Computed values

Al5InAs3P3 [P3m1] was studied in r2SCAN-L, where its calculated band gap equals 0.87 eV.